Calculations on a surface Ru atom (bonded to 9 Ru, and to N of the adsorbate; 0.1 Å above the adsorbate-free surface's top heavy atom) beside intact adsorbed NMe3 on pristine ruthenium (0001) substrate (coverage 0.99 per nm²) with RPBE ΔSCF on r2SCAN+rVV10 geometries (remark: its lab check passed, but had no case like this) yield a Ru 3d5/2 BE (vs. E_F, one-point calibration to experiment) of 279.79 eV and a Ru 3d5/2 core-level shift with respect to the substrate line of -0.20 eV.